Computed values

We ran HSE06 on zinc-blende GaAs (space group F-43m) (+3.6% uniaxial strain along [111], other dimensions held) and found that its calculated band gap is 1.0 eV. In the lab, unstrained GaAs (F-43m) shows a band gap of 1.42 eV (300 K, bulk).
We ran GW (G0W0 from PBE) on CClN (space group Pmmn, No. 59) (pressure: 3 GPa) and found that its calculated min. direct gap is 8.783 eV.
We ran r2SCAN on RbK4AuBi2 (space group R-3m) and found that its hole conductivity effective mass (directional harmonic mean) is 0.665 m₀.
We ran HSE06 on ScZrRhCu (space group F-43m, No. 216) (pressure: 6 GPa) and found that its mean atomic volume is 17 Å^3/atom.
When BaNi$_{3}$ (space group R-3m, No. 166) ([0001] axis strained uniaxially by -2%) is calculated with OFR2, the mean atomic volume is 18 Å^3/atom.
We ran PET-OMat-S (machine-learned potential) on Sc$_{2}$TiGeN (space group P4/mmm, No. 123) and found that its E$_{f}$ is -1.1 eV/atom.
We ran HLE17 on Al$_{2}$S$_{2}$Te (space group C2/m, No. 12) and found that its electron band mass is 0.81 m₀.
We ran PBEsol on LiLa$_{2}$CuO$_{2}$Te$_{2}$ (space group P-4m2, No. 115) and found that its mean atomic volume is 20 Å^3/atom.
When CsAgAsCl6 (space group C2) (+1% uniaxial strain along [001]) is calculated with r²SCAN+SOC, the mean atomic volume is 34 Å^3/atom.
We ran PBEsol on LiCu$_{3}$O$_{2}$ (space group P2, No. 3) and found that its E$_{f}$ is -0.7 eV/atom.
We ran optB88-vdW+U on ilmenite-type MnNiO$_{3}$ and found that its net spin moment is 0.2 Bohr magnetons per atom. Experimentally, it has a saturation moment per atom of 0.14 μB (ilmenite, approximate, per formula unit).
When GaTe (space group Fmm2, No. 42) is calculated with r²SCAN+D3(BJ), the ρ$_{calc}$ is 5.328 g cm⁻³, the mean NN distance is 2.544 Å, the unit-cell parameter a is 4.081 Å, the unit-cell parameter b is 17.17 Å, the lattice parameter c is 7.022 Å and the average distance from the Ga site to its 4 nearest neighbors is 2.604 Å. In experiments on GaTe (monoclinic, C2/m), the density is 5.44 g/cm³.
When MgHg2MnTe4 (space group P-4m2) is calculated with r2SCAN (remark: not the ground state), the min. optical phonon freq. at Γ (imag. as negative) is 22.04 cm^-1.
We ran PBEsol on 4H hexagonal Ag (ε$_{biax}$ = -2% in the (0001) plane) and found that its calculated band gap is 0.0 eV. When unstrained Ag (Fm-3m) is measured, the band gap is 0 eV (a metal, no gap).
When LiSO$_{3}$F (space group C2/m, No. 12) (ε$_{biax}$ = -1.5% in the (001) plane) is calculated with HSE06+D3(BJ), the calculated band gap is 8.2 eV.
We ran r2SCAN on Cu$_{3}$MoAs$_{2}$ (space group P-4m2, No. 115) and found that its ρ$_{calc}$ is 8.248 g cm⁻³, its mean NN distance is 2.459 Å, its unit-cell parameter a is 3.801 Å, its lattice parameter c is 6.082 Å and its average distance from the Mo site to its 12 nearest neighbors is 2.659 Å.
We ran HSE06 on Rb2AsCl5 (space group I4mm) and found that its calculated band gap is 4.2 eV.
We ran PET-OMAD-S (machine-learned potential) on Ag$_{4}$CaSb$_{2}$ (space group R-3m, No. 166) and found that its E$_{f}$ is -0.3 eV/atom.
We ran PBEsol on Cs$_{2}$PtF$_{4}$Cl$_{2}$ (space group I4/mmm, No. 139) and found that its E$_{f}$ is -1.9 eV/atom.
When Sc3Se2SF3 (space group R32) is calculated with DSH+SOC, the calculated band gap is 2.2 eV.
We ran PBEsol on MgTiIrGa (space group F-43m) and found that its mean atomic volume is 15 Å^3/atom.
When RbScTe2 (space group P63/mmc) is calculated with LDA, the min. optical phonon freq. at Γ (imag. as negative) is 34.77 cm^-1.
We ran r2SCAN on Rb$_{2}$Cs$_{2}$ThO$_{4}$ (space group C2/m, No. 12) and found that its total (electronic + ionic) dielectric constant is 11.
We ran HSE06 on RbKPtF$_{6}$ (space group P312, No. 149) and found that its calculated band gap is 5.1 eV.